Calculated properties

compound; system; theory; remark; Em into a neighbouring V_Mo [eV]
Mo-site B in amorphous MoN; mean over sites; RPBE on r2SCAN geometries; "not checked against measurements; a learned potential made the glass; other atoms move most in some hops; some hops don't start from their lowest state; the glass settled further at some sites; sites were chosen for an easy hop of the host's atom"; 0.64